Within r2SCAN+rVV10, TiBr4 adsorbed on methylated a-SiO2 slab modeling SiOCH, bearing 2.8 Si-CH3 groups and 1.4 OH groups per nm² (1.45 nm² supercell) (remark: one patch of a glass that a learned potential made; the slab may have a lower form) is found to have a difference in cell dipole moment, after minus before adsorption (positive if its positive end points outward) of -0.33 e Å, a ZPE correction to the adsorption energy of 0.03 eV and a harmonic ΔS of adsorption at 250 °C and 1 bar of -184 J/(mol K). Tetrakis(ethylmethylamido)hafnium adsorbed on clean W(110) surface (1.13 nm² supercell) was studied in r2SCAN+rVV10 (remark: crowded by its periodic images), where its difference in cell dipole moment, after minus before adsorption (positive if its positive end points outward) equals 1.22 e Å, its adsorbate-induced work function shift equals -1.94 eV, its ZPE correction to the adsorption energy equals 0.01 eV and its harmonic ΔS of adsorption at 250 °C and 1 bar equals -308 J/(mol K). Within r2SCAN+rVV10, butanoic acid adsorbed on amorphous Si3N4 with 4.3×10¹⁴ cm⁻² NH2 and 4.3×10¹⁴ cm⁻² NH (1.16 nm² supercell) (remark: one patch of a glass that a learned potential made; the slab has a lower form) is found to have a difference in cell dipole moment, after minus before adsorption (positive if its positive end points outward) of -0.25 e Å, a ZPE correction to the adsorption energy of 0.04 eV and a harmonic ΔS of adsorption at 250 °C and 1 bar of -191 J/(mol K). Within r2SCAN+rVV10, PCl3 adsorbed on pristine Si(100) with tilted dimers in a p(2×2) arrangement (1.18 nm² supercell) is found to have a difference in cell dipole moment, after minus before adsorption (positive if its positive end points outward) of 0.36 e Å, a ZPE correction to the adsorption energy of 0.03 eV and a harmonic ΔS of adsorption at 250 °C and 1 bar of -168 J/(mol K). Within r2SCAN+rVV10, tetraisopropoxohafnium adsorbed on clean TiN(100) surface (1.78 nm² supercell) is found to have a difference in cell dipole moment, after minus before adsorption (positive if its positive end points outward) of 0.66 e Å, an adsorbate-induced work function shift of -0.69 eV, a ZPE correction to the adsorption energy of 0.03 eV and a harmonic ΔS of adsorption at 250 °C and 1 bar of -301 J/(mol K). Within r2SCAN+rVV10, 1,2,4-triazole adsorbed on amorphous HfO2 with 6.7 OH per 100 Å² of surface (1.19 nm² supercell) (remark: one patch of a glass that a learned potential made) is found to have a difference in cell dipole moment, after minus before adsorption (positive if its positive end points outward) of 0.08 e Å, a ZPE correction to the adsorption energy of 0.05 eV and a harmonic ΔS of adsorption at 250 °C and 1 bar of -174 J/(mol K). Within r2SCAN+rVV10, dicarbonyl(methylcyclopentadienyl)(nitrosyl)molybdenum adsorbed on amorphous Al2O3 with 7.2 OH per 100 Å² of surface (1.11 nm² supercell) (remark: one patch of a glass that a learned potential made; the slab has a lower form) is found to have a difference in cell dipole moment, after minus before adsorption (positive if its positive end points outward) of 0.31 e Å, a ZPE correction to the adsorption energy of 0.03 eV and a harmonic ΔS of adsorption at 250 °C and 1 bar of -201 J/(mol K). Within r2SCAN+rVV10, tricarbonyl(trimethylenemethane)ruthenium adsorbed on Ru(0001), with a quarter layer of O in hcp hollows (2×2) (1.01 nm² cell) is found to have a difference in cell dipole moment, after minus before adsorption (positive if its positive end points outward) of 0.38 e Å, an adsorbate-induced work function shift of -0.70 eV, a ZPE correction to the adsorption energy of -0.01 eV and a harmonic ΔS of adsorption at 250 °C and 1 bar of -244 J/(mol K).